DFT results

1T-TiSe2 (P-3m1), sheet, 2 layers | LDA | electronic density of states near the Fermi level (within about 0.2 eV) 0.281 states/eV per atom